Simulation summary

formula	space group	functional	ε<sub>1</sub> at 633 nm	Im(ε) at 633 nm
La<sub>4</sub>Pd<sub>3</sub>Al	No. 25	DFT (r2SCAN)	-3.8	15